Calculated properties

| Compound | Space group | System | Functional | Remark | Result |
|---|---|---|---|---|---|
| tetragonal barium molybdate(VI) | - | Mo-site Co, site fraction 1/4 | r²SCAN+rVV10 | - | total spin moment per cell 3 μB; maximum local spin moment 1.690 μB |
| Ag$_2$AlF$_5$ (silver aluminum fluoride) | - | (010)-oriented film, ~14 Å thick, indexed on the ordered crystal's axes | HSE06 | - | theoretical bandgap energy 2.80 eV |
| trigonal HfNb$_5$C$_3$N$_3$ | P3m1, no. 156 | neutral C on the N site (site 2 of 3), supercell size: 48 atoms | HSE06 | - | density of states within about 0.4 eV of the Fermi energy 0.254 states/eV per atom |
| LaCoIrGe2 | I-4m2 | neutral Ge interstitial, 25-atom cell | LDA | - | density of states within about 0.4 eV of the Fermi energy 0.605 states/eV per atom |
| triclinic Al$_2$Sn$_4$O$_{11}$ (aluminum tin oxide) | P$\bar{1}$, no. 2 | - | r²SCAN+D3(BJ) | - | E$_{form}$ -2.16 eV per atom |
| rhombohedral FePt$_4$ intermetallic | R$\bar{3}$m, no. 166 | (10$\bar{1}$1) facet, 7.1 Å slab | GGA-PBEsol | - | magnetic moment 0.65 Bohr magnetons per atom |
| monoclinic Pb$_8$Se$_3$TeS$_4$ | Pm, no. 6 | - | GGA-PBEsol | - | optical transition energy (median) 2.413 eV; enthalpy of mixing ΔH$_{mix}$ from the P2/m end members Pb$_8$Se$_3$Te$_5$ and Pb$_8$Se$_3$S$_5$ 14.09 meV per atom |
| TaCrGe | P-62m | (10-10) surface, 5.8 Å film | GGA-PBEsol | - | nearest-neighbor distance averaged over all atoms 2.510 Å; slab thickness d between the centres of the outermost atoms 4.219 Å; shortest interatomic contact 2.401 Å |
| orthorhombic Mg$_2$GeO$_4$ (magnesium orthogermanate) | Pbam, no. 55 | (0 1 0) facet, 9.0 Å slab | HSE06 | - | E$_{surf}$ 1.33 J/m² |
| La5P4Sb | C2/m | (100) surface, 18.6 Å film | GGA-PBEsol | - | E$_{surf}$ 1.44 J/m² |
| Co7PdNi2 | P3m1 | Au substituting for Ni (site 1 of 2), 25% Au | GGA-PBEsol | - | density of states within about 0.4 eV of the Fermi energy 0.965 states/eV per atom; DOS spin polarization near E$_F$ -61.86 %; total spin moment per cell 26.37 μB; maximum local spin moment 1.788 μB |
| mitrofanovite Pt$_3$Te$_4$ | - | Pt-site Ir (next to 3 Pt and 3 Te), Ir doping level: 16.7% | r²SCAN | - | density of states within about 0.4 eV of the Fermi energy 0.362 states/eV per atom |
| Pt5Ge2 | C2/c | (100) surface, 10.7 Å film | GGA-PBEsol | - | E$_{surf}$ 1.23 J/m² |
| hexagonal RaPdO$_3$ (radium palladium oxide) | P6$_3$mc, no. 186 | neutral Pd vacancy, supercell size: 30 atoms | LDA | doubtful: the moment doesn't fit the electron count, so bands are partly filled on this k-mesh | total spin moment per cell 3.582 μB; maximum local spin moment 0.422 μB |
| tetragonal Ag$_{12}$CuIn$_3$ intermetallic | P4/mmm, no. 123 | neutral O interstitial defect, 32-atom supercell, elemental reference states | GGA-PBEsol | - | ΔE$_f$ -0.11 eV |
| trigonal NbCoTe$_2$ (niobium cobalt telluride) | P3m1, no. 156 | ultrathin sheet, thickness of 2 layers | r²SCAN+D3(BJ) | - | nearest-neighbor distance averaged over all atoms 2.495 Å; distance between the outermost atomic planes 10.55 Å; mean interlayer spacing ⟨d⟩ 6.875 Å |
| tetragonal SrMnSb$_2$ (strontium manganese antimonide) | P4/nmm, no. 129 | (1 0 1) facet, 12.2 Å slab | LDA | not the ground state | E$_{vac}$ − E$_F$ 3.91 eV |
| MgCuSb | Cmc21 | Sn substituting for Sb, 1 in 8 | r²SCAN | - | cell parameter a 4.336 Å; b lattice parameter 7.505 Å; unit-cell parameter c 7.172 Å; mean distance between the dopant and its 10 nearest neighbours 2.879 Å; change in cell volume per atom -0.324 % |
| TbPdIn | P-62m | - | HSE06 | - | magnetic moment 2.12 Bohr magnetons per atom |
| L12 PdCu$_3$ | - | Cu-site Fe, site fraction 1/24 | r²SCAN | - | density of states within about 0.4 eV of the Fermi energy 0.347 states/eV per atom; DOS spin polarization near E$_F$ -14.46 %; total spin moment per cell 4.101 μB; maximum local spin moment 3.449 μB |
| monoclinic NaAsS$_2$ | C2/c, no. 15 | (1 0 0) facet, 13.2 Å slab | HSE03 | - | E$_{vac}$ − E$_{CBM}$ 3.29 eV |
| Hf2TiV2S10 | P-3m1 | Nb substituting for V, 1 in 6 | r²SCAN+rVV10 | - | cell parameter a 3.475 Å; unit-cell parameter c 28.79 Å; mean distance between the dopant and its 6 nearest neighbours 2.469 Å; change in cell volume per atom 1.214 % |
| cubic MgAgBi intermetallic | F$\bar{4}$3m, no. 216 | (1 1 0) facet, 21.1 Å slab | GGA-PBEsol | - | density of states within about 0.2 eV of the Fermi energy 0.211 states/eV per atom |
| orthorhombic Au$_3$Ag intermetallic | Cmmm, no. 65 | - | r²SCAN | - | V/N 17.4 Å^3/atom |